Simulation summary

Formula; Symmetry; Case; Functional; Remark; Result
intermediate in the aqueous cleavage of the Si-Br bond of Si(SiH3)3-Br (a cluster model of silicon after a halogen's etch) by acid hydrolysis with H3O⁺; -; "3 further explicit waters, etchant at 1 mol/L, associative path; at this point: adduct"; ωB97M-V/SMD//B3LYP-D4; -; "Si-Br Wiberg bond order (bond to the leaving group) 0.37; intrinsic atomic orbital charge on the central Si 0.28 e; intrinsic atomic orbital charge on the leaving Br -0.62 e; Si-O Wiberg bond order (new bond) 0.38"
Li2IrIn; F-43m; -; RPBE + Boltzmann transport; the same calculation in r2SCAN missed its lab check; "electron mean free path at 295 K, as ρλ over the phonon-limited resistivity 14.0 nm; current-weighted electron mean free path at 295 K 15.0 nm"
the reaction CH2NH* → CH2* + NH* on Si-terminated CoSi2(111); -; -; optB88-vdW//rev-vdW-DF2; "the same calculation in rev-vdW-DF2 missed its lab check; the barrier may be too low, as DFT didn't follow the whole path"; "activation barrier from the adsorbed reactant 1.10 eV; energy of the transition state relative to the gas-phase reactant -0.48 eV"
isolated neutral Sc–Hf atom pair; -; most stable electronic state found; scalar-relativistic r2SCAN; -; "highest occupied orbital energy (0.3 Å apart) -5.65 eV; highest occupied orbital energy (0.35 Å apart) -5.51 eV; highest occupied orbital energy (0.4 Å apart) -5.11 eV; highest occupied orbital energy (0.45 Å apart) -5.07 eV; highest occupied orbital energy (0.5 Å apart) -5.09 eV; highest occupied orbital energy (0.6 Å apart) -5.11 eV"
alpha-quartz SiO2; P3221; interstitial O, charge -1, spin 1/2, about C1 symmetry, nucleus: O with 2 Si at 1.59 to 1.62 Å, 4.45 Å from the atom with the most spin; DD-PBE0 on HSE06 geometries; -; "isotropic ¹⁷O hyperfine coupling a -7.63 MHz; axial ¹⁷O hyperfine coupling b (A∥ = a + 2b) -1.90 MHz; quadrupole coupling eQVzz/h of ¹⁷O -6.03 MHz; net spin on the atom (in its Voronoi cell) 0.010 electrons"
H3PO4 attack on Ga(OH)2(H2O)–OZn(OH)(H2O)2 with rupture of the Ga–O bond in aqueous solution (molecular model of indium, gallium, zinc or tin oxides such as IGZO or ITO); -; 1 M etchant, 3 more waters treated explicitly, bond from the metal to the incoming group forms first; B3LYP-D4/C-PCM; "this method missed its lab check; the metal has fewer neighbors than in many solids, so may react far more easily than its film; the metal may hold too few waters; ωB97M-V's barriers on metals are below measured ones; forms with a further bridge, which can be much lower, were left out"; Gibbs energy rise at 25 °C (between the two points that set ωB97M-V's barrier) 56.9 kJ/mol
amorphous multicomponent oxide with In, Ga and Zn cations in a mole ratio of 1:3:2; -; "O atom (neighbours Ga at 1.86 Å (which has 3 O), Ga at 1.92 Å (4 O), In at 2.19 Å (5 O); H at 2.24 Å; 1.88 Å from the defect) at an O vacancy holding one H (charge 0; as H on metal; the missing O was bonded to 3 Ga; nearest metals Ga at 1.9 Å, Ga at 1.9 Å, Ga at 2.5 Å, Ga at 3.3 Å and Ga at 3.3 Å)"; DFT-r2SCAN; "not checked against measurements; a learned potential made the glass; this form is never the stable one in HSE06"; "isotropic ¹⁷O hyperfine coupling -73.7 MHz; principal ¹⁷O hyperfine value (smallest in size) -61.9 MHz; principal ¹⁷O hyperfine value (middle in size) -62.7 MHz; principal ¹⁷O hyperfine value (largest in size) -96.6 MHz"
OSG (SiCOH) with a Si-CH2-Si to Si-O-Si ratio of 1:3 (Si32C16O48H32 cell); -; one Xe atom, most stable location in one simulation box, center-to-nearest-atom distance in undisturbed glass: 3.44 Å, shortest contact: Xe···H 3.44 Å; r2SCAN on r2SCAN+rVV10 geometries; "not checked against measurements; the glass is a bond-switching model"; solution energy (from the free gas, negative if bound) -0.12 eV
pristine RuAl(110); -; "C atom (in C10H9Co2O4; bonded to 2 C and 2 Co) of reacted dicobalt hexacarbonyl tert-butylacetylene (split into C10H9Co2O4 (on Al and Ru), 2 × CO (on Ru) and H (on Ru)), surface coverage 1.00 nm⁻²"; r2SCAN on r2SCAN+rVV10 geometries; other products may be lower; "Bader charge of C (ground state) -0.23 e; Bader charge of C (with the core hole, counting its charge) -1.19 e; adsorbate's gain of Bader electrons with the core hole (which overstates the charge transfer) 0.99"
gas-phase ion-pair formation e⁻ + Se(OH)(OiPr) → Se(OiPr)⁺ + OH⁻ + e⁻; -; -; ωB97M-V//ωB97X-D3(BJ); not checked against measurements; thermochemical threshold energy at 0 K 9.51 eV
an isolated pair of neutral Mg and Ag atoms; -; lowest electronic state found, positive if the Ag end is positive; scalar-relativistic r2SCAN; -; "dipole moment (0.5 Å apart) 1.03 D; dipole moment (0.6 Å apart) 0.82 D; dipole moment (0.7 Å apart) 1.15 D; dipole moment (0.8 Å apart) 1.73 D; dipole moment (0.9 Å apart) 2.04 D; dipole moment (1 Å apart) 0.13 D"
amorphous Al2O3 with 7.2×10¹⁴ OH/cm²; -; "reaction O-H* + MoO2Cl2 → O-MoO2Cl* + HCl at a full inhibitor layer of tris(dimethylamino)(methyl)silane (bound by SiMe(NMe2)3 + H* → SiC5H15N2* + C2H7N; 1.8 per nm²), less one molecule per cell,, at a gas pressure of 10 Pa, in a 1.11 nm² simulation cell"; transition-state theory on r2SCAN+rVV10; "not checked against measurements; one patch of a glass that a learned potential made; other bonds change too; the slab has a lower form; with estimated vibrations"; "Arrhenius activation energy of the reaction from the adsorbed state (400 °C) 0.55 eV; log10 of the prefactor of the reaction from the adsorbed state in s⁻¹ (400 °C) 13.2; log10 of the rate constant of the reaction from the adsorbed state in s⁻¹ (400 °C) 9.1; log10 of the reverse rate constant in s⁻¹ (400 °C) 8.8; Arrhenius activation energy of desorption of the gaseous product (400 °C) 0.68 eV; log10 of the prefactor of desorption of the gaseous product in s⁻¹ (400 °C) 15.6"